AlSe [P63mc] by r2SCAN+rVV10 -> energy above hull 11 meV/atom, cohesive energy 4.04 eV/atom, density 3.52 g/cm³
cobalt(III) fluoride (CoF3) [C2/c] by r2SCAN+U -> energy above hull 0.0 meV/atom, density 4.01 g/cm³; vs expt.: CoF3 (phase not stated): density 3.88 g/cm³ (hexagonal crystals)